DFT results

bare W(110), surface W atom (bonded to 10 W, and to N of the adsorbate; 0.1 Å above the adsorbate-free surface's top heavy atom; one of 4 alike) beside the adsorbed product of the step Ta(NMe2)5 → Ta(NMe2)4* + NMe2*, coverage 0.88 per nm² / PBEsol ΔSCF on r2SCAN+rVV10 geometries (remark: its lab check passed, but had no case like this; the product may have lower forms) / W 4f7/2 binding energy (referenced to the Fermi level, calibrated to one measured line): 31.29 eV / W 4f7/2 core-level shift with respect to the substrate line: -0.10 eV